First-principles data

amorphous InGaZnO4 with 6.9 OH per nm², reaction HfCl4 → HfCl3* + Cl* at a full inhibitor layer of butanethiol (bound by BuSH + OH* → C4H9S* + H2O; 5.2 per nm²), less one molecule per cell,, 1.16 nm² cell, gas at 10 Pa by transition-state theory on HSE06-D3(BJ)//r²SCAN+rVV10 (remark: not checked against measurements; from a constrained structure, not a true saddle; one patch of a glass that a learned potential made; the slab has a lower form; the top may be a constrained point on the way into the layer; with estimated vibrations) => Arrhenius E_a of the reaction from the adsorbed state at 250 °C 0.68 eV, log10 of the rate constant from the adsorbed state in s⁻¹ at 250 °C 8.1, log10(k_−1/s⁻¹) for the reverse step at 250 °C -2.4, log10 of the probability of reaction per gas-surface collision at 250 °C -0.9
substrate-free film of 3 cation layers cut parallel to (0001) from a wurtzite-type ZnO crystal (P63mc), 2×2 cell, with 2 × (F⁻ added on the positive face and H⁺ added on the negative face) per 36 Å² cell by r²SCAN on r²SCAN+rVV10 geometries (remark: not checked against measurements) => γ_surf (mean of both faces, relative to the crystal and free HF at 0 K) 0.3 J/m2, total energy referenced to the bulk P63mc wurtzite crystal and isolated HF molecules (T = 0 K) 119.0 meV per cation
diamond cubic elemental silicon, Cd at an interstitial site (Cd_i), charge +1, spin 1/2, about Td symmetry, nucleus: Si with 4 Si at 2.35 to 2.46 Å and 1 Cd at 2.80 Å, 2.8 Å from the atom with the most spin, mean of 6 alike by hybrid DFT (HSE06) (remark: this charge is never the stable one; probably depends on the cell's size) => spin-up minus spin-down electron count in the atom's Voronoi cell 0.013 electrons, s-orbital spin population in the atom's PAW sphere 0.002 electrons, p-orbital spin population in the atom's PAW sphere -0.001 electrons, N_d↑ − N_d↓ in the atom's PAW sphere 0.002 electrons
diamond-cubic Ge in Fd-3m, Hf migration by the interstitial mechanism, path: the lowest for long-range travel, charge +2 by DFT (r2SCAN) => activation energy for migration 1.51 eV
gas-phase dissociation GaBr3(C2H4)⁻ → GaBr2(C2H4)⁻ (as loosely held pieces) + Br by ωB97M-V//ωB97X-D3(BJ) (remark: not checked against measurements) => 0 K dissociation energy 2.58 eV
an isolated pair of neutral Ga and Mo atoms, lowest electronic state found, spin-unrestricted by scalar-relativistic Hartree-Fock (remark: unlike r2SCAN's) => difference between the numbers of majority- and minority-spin electrons at 1.2 Å 3, difference between the numbers of majority- and minority-spin electrons at 1.8 Å 5, difference between the numbers of majority- and minority-spin electrons at 2.4 Å 7
Si0.5Ge0.5(100)-(2×1), with one Cl on each dimer atom, reaction B2H6 → B2H5* + H*, 1.22 nm² cell, gas at 10 Pa by transition-state theory on r²SCAN+rVV10 (remark: this method missed its lab check on sticking probabilities; a lower path may exist; one random arrangement of the alloy; the product can fall back, so it assumes a further step that takes 1 s; with estimated vibrations) => log10(r_net / s⁻¹) per site at 150 °C, competing reactions neglected -20.1, log10(r_net / s⁻¹) per site at 250 °C, competing reactions neglected -18.1, log10(r_net / s⁻¹) per site at 350 °C, competing reactions neglected -17.1, log10(r_net / s⁻¹) per site at 450 °C, competing reactions neglected -16.4
elemental ruthenium in #194, freestanding 1.71-nm-thick (0001)-oriented thin film, 8 atomic layers, with 7.9 H atoms/nm² adsorbed in an ordered layer on the top face by RPBE on rescaled r²SCAN geometries => Fermi-level DOS normalized per conductor atom 0.981 states/(eV atom)
an O vacancy near the interface of amorphous Al2O3 on amorphous InGa3Zn2O8, 0.7 Å into the amorphous Al2O3 from interface 1, at a site bonded to 3 Al by hybrid DFT (HSE06) (remark: one site in one model; one charge is only metastable; this method missed its lab check; includes rebonding) => ε_vert(0→+1) − E_VBM(a-InGa3Zn2O8) 1.81 eV, lattice relaxation energy following the vertical 0 → +1 transition 1.53 eV, ΔQ (+1/0) 5.1 amu^½ Å
(2×2)-O_fcc/Ir(111) at θ_O = 0.25, N atom (in C6H19N3Si; bonded to 2 C and Si, and to Ir of the surface) of reacted SiH(NMe2)3 (rearranged), coverage 0.98 per nm² by RPBE ΔSCF on r²SCAN+rVV10 geometries (remark: its lab check passed, but had no case like this; other products may be lower) => N 1s core-level binding energy relative to E_F (calibrated against one experimental peak) 399.41 eV
one Cr atom on free-standing monolayer 1T-TiS2 with two S vacancies, one in each face and as close as they can be by r²SCAN+rVV10 (remark: this method missed its lab check; includes a lasting relaxation of the sheet; the empty opening is metastable; a lower state that displaces an atom of the sheet isn't counted; a site away from the opening is lower) => binding energy at the most stable site, relative to the free atom (positive = bound) 3.10 eV, most favourable site energy per Cr atom relative to bulk Cr 0.65 eV, most favourable site energy, adatom on the perfect sheet taken as zero 0.17 eV
reaction Al(EtCp)* → Al* + (EtCp)* on Al-terminated RuAl(100) by rev-vdW-DF2 (remark: this method missed its lab check; DFT didn't follow the whole path) => E_a from the adsorbed reactant 0.27 eV, E_TS − E(gas-phase reactant) -0.72 eV
a vacancy of Zr in free-standing monolayer 1T-ZrSe2 by hybrid DFT (HSE06) (remark: one charge is never the lowest in HSE06 (negative U); such values missed their lab check) => ε(2+/+) − E_v 0.17 eV, E_c − ε(2+/+) 1.03 eV, (+2/+1) transition level referenced to vacuum -6.01 eV, ε(+/0) − E_v -0.22 eV, E_c − ε(+/0) 1.43 eV, (+1/0) transition level referenced to vacuum -6.40 eV
Hf(NMe2)4 adsorbed on hydroxylated monoclinic HfO2(-111), with 2.3 terminal OH, 2.3 bridging OH and 2.3 H2O per nm², coverage 0.76 per nm², intact by rev-vdW-DF2//r²SCAN+rVV10 (remark: not checked against measurements; at best metastable, as a reacted form is lower in r2SCAN+rVV10; a bond of the surface opens) => E_slab+ads − E_slab − E_ads,free -1.21 eV
cleavage of fluorine from surface-bound CF2CCHCCF, with CCCHCCF2 and F both staying adsorbed, on θ-CuAl2(001) terminated by aluminum by r²SCAN+rVV10//rev-vdW-DF2 (remark: not checked against measurements) => ΔE_rxn (species adsorbed separately) -2.16 eV
dissociative (e,2e) reaction of gas-phase AsH(CF3) leading to atomic H and rearranged As(CF3)⁺ by PBE0-D3(BJ)//ωB97X-D3(BJ) (remark: not checked against measurements) => reaction threshold energy from thermochemistry at 0 K 11.50 eV
amorphous Si4O5N2, reaction Si-N + H2O → Si-OH + H-N of one molecule with one Si-N bond, mean over 3 typical bonds by PBE0-D3(BJ) on r²SCAN+rVV10 geometries (remark: barely checked against measurements; a learned potential made the glass; probably about 0.2 eV too low, to judge by coupled cluster on molecules; at some sites the attacked bond doesn't fully break; at some sites a higher saddle may lie on the way) => E_TS (vs. free gas + empty glass) 1.43 eV
gas-phase dissociation AlH2(OEt) → AlH2 + OEt by ωB97M-V//ωB97X-D3(BJ) (remark: not checked against measurements; a structure keeps a stray imaginary mode) => BDE(0 K) 4.94 eV
aqueous-phase [Cr(C4H4O6)(H2O)4]+, octahedral, quartet, ligand bound by 1 alcohol O and 1 carboxyl O, protonated at alcohol O and carboxyl O; ligand, in any protonation state: L-tartrate by ωB97M-V/SMD//B3LYP-D4 with 12 explicit outer waters => net IAO charge on the outer-sphere waters 0.42 e
amorphous In-Ga oxide (In:Ga = 1:1), O atom (bonded to 3 In and 1 Ga; 2.90 Å from the defect) at interstitial H (charge -1; as H on metal; nearest metals In at 1.8 Å, Ga at 2.7 Å, In at 2.8 Å, Ga at 2.9 Å and Ga at 3.1 Å) by DFT (r2SCAN) (remark: not checked against measurements; a learned potential made the glass; usually not the lowest form at this charge; without the cell's charged background, about 0.2 eV higher per unit of positive charge; with the core hole its sign may differ) => ΔE_B(O 1s, initial state) with respect to the pristine-film O average -0.17 eV, O 1s binding energy shift without final-state effects, relative to the same atom in the absence of the defect -0.16 eV
gaseous Mo(CO)5, name: pentacarbonylmolybdenum by ωB97M-V//ωB97X-D3(BJ) => change in cation energy upon geometry optimization from the neutral structure -0.32 eV, ΔE for anion relaxation from the neutral equilibrium structure -0.15 eV
decomposition of surface-bound O2 to 2 surface-bound oxygen atoms on the Rh(111) facet by optB88-vdW//rev-vdW-DF2 (remark: not checked against measurements) => ΔE_rxn (species adsorbed separately) -2.72 eV
amorphous indium gallium zinc oxide with an atomic ratio of In:Ga:Zn = 1:3:2, Ga atom (bonded to 4 O; 3.49 Å from the defect) at interstitial H (charge -1; as a hydroxyl; nearest metals Zn at 2.3 Å, Ga at 2.4 Å, Ga at 2.4 Å, In at 2.8 Å and In at 3.2 Å) by DFT (r2SCAN) (remark: such values missed their lab check; a learned potential made the glass; metals trap two of the electrons, and in HSE06 such forms are almost never as stable as charge +1; includes a lasting rearrangement of the glass) => NQCC C_Q for Ga-71 -16.1 MHz, electric field gradient asymmetry parameter 0.40
CHCHCH adsorbed on Si-terminated tetragonal WSi2(112) by r²SCAN+rVV10//rev-vdW-DF2 (remark: the same calculation in rev-vdW-DF2 missed its lab check) => formation energy w.r.t. CH4(g) + H2(g) 3.33 eV
clean (101) face of TiO2 in the anatase structure, Mo atom (in F5Mo; bonded to 5 F, and to O of the surface) of reacted MoF6 (split into F5Mo (on O and Ti) and F (on Ti)), coverage 0.86 per nm² by r²SCAN ΔSCF on r²SCAN+rVV10 geometries (remark: its lab check passed, but had no case like this; its calibration, in a metal, may not carry over; other products may be lower; less sure, as electrons probably drifted into a level that the hole pulls down; functionals disagree widely; less sure for a transition metal in a compound) => BE(Mo 3d5/2) relative to E_vac of the surface prior to adsorption (single-line experimental calibration) 240.08 eV
adsorbate-free Co(0001), C atom (in C2H5; bonded to 3 H and C, and to Co of the surface) of reacted EtI (split into C2H5 (on Co) and I (on Co)), coverage 1.19 per nm² by RPBE ΔSCF on r²SCAN+rVV10 geometries (remark: not checked against measurements; other products may be lower) => core-level C 1s binding-energy shift (relative to C bonded to 3 H and C in gaseous EtI, after adding the adsorbate-free surface's work function) -1.53 eV
substitutional nitrogen impurity (N_O) in an amorphous oxide of In and Ga in the atomic ratio 1:5, at an O site originally bonded to Ga at 1.80 Å, Ga at 1.85 Å, Ga at 1.95 Å by HISS (remark: a learned potential made the glass; not checked against measurements, and a related check on crystals missed; one site in one model) => E_c − ε(+/-) 1.86 eV, ε(+/-) − E_v 2.36 eV
F-terminated amorphous Al2O3 (7.2 F nm⁻²), reaction F* + RuO4 → RuO4F* (bound by one of its O in the place of that F), 1.11 nm² cell by HSE06-D3(BJ)//r²SCAN+rVV10 (remark: r2SCAN+rVV10 missed its lab check on barriers; one patch of a glass that a learned potential made; the slab has a lower form) => E_a from the adsorbed state 1.10 eV, E_TS relative to the separated reactants 0.19 eV
gas-phase reaction LaCp2(tBu) → LaCp2 + tBu by r²SCAN-D4//PBE0-D3(BJ) (remark: not checked against measurements) => bond dissociation enthalpy, ΔH_298 202.7 kJ mol⁻¹
gas-phase reaction GeCl3(NEt2) → GeCl3 + NEt2 by PBE0-D3(BJ) (remark: not checked against measurements) => bond dissociation enthalpy, ΔH_298 280.5 kJ mol⁻¹, reaction entropy at a temperature of 298 K and a pressure of 1 bar 191 J/(mol K)
HF-induced splitting of GeH3-SiH3 (SiGe model cluster) at its Ge–Si bond under aqueous conditions, 3 further explicit waters, etchant at 1 mol/L, direct path with no adduct by ωB97M-V/SMD//B3LYP-D4 (remark: this method missed its lab check) => E_elec(RC) rel. to isolated reactants -16.7 kJ mol⁻¹, electronic energy of the transition state relative to the separated reactants (Ge-F forms, Ge-Si breaks and H transfer) 137.9 kJ/mol, ΔE_elec of the product complex vs. separated reactants -24.7 kJ mol⁻¹
interface formed by two C54-structured TiSi2 (001) surfaces separated by a layer of fluorine (3.4 atoms/nm²), listed from the bottom up, close-packed rows parallel, with a the shortest axis and c the longest by DFT (r2SCAN) (remark: an idealized interface) => net areal charge of the F from Bader (QTAIM) partitioning -2.6 e/nm²